According to PBEsol on r2SCAN geometries, interstitial C (0.3 Å outside the electrode's outer plane; nearest its centre are C at 0.0 Å, Mo at 2.0 Å and Mo at 2.0 Å) in a stack of Mo(110)/a-SiO2/Mo(110) (+1.8 O/nm²) (remark: atoms' shifts narrowly missed their lab check; one small model of the interface; the stack has a lower, rebuilt form) has a defect-induced Mo 3d XPS binding energy shift in the initial-state approximation for the one atom of the lower-valued of 2 types located 3.6 Å from the center of the defect of -0.01 eV, a defect-induced chemical shift of the molybdenum 3d binding energy (initial state, one atom, higher-valued of 2 environments at 3.6 Å from the defect centre) of 0.07 eV, an initial-state shift in the 2p binding energy of one silicon atom caused by the defect centered 3.6 Å away of 0.09 eV, an initial-state shift in the 1s binding energy of one oxygen atom caused by the defect centered 3.7 Å away of 0.76 eV, a mean initial-state Mo 3d core-level shift (CLS) in binding energy due to the defect for 2 atoms at 3.7 Å from its centre of 0.00 eV and an initial-state shift in the 1s binding energy of one oxygen atom caused by the defect centered 3.8 Å away of 0.12 eV.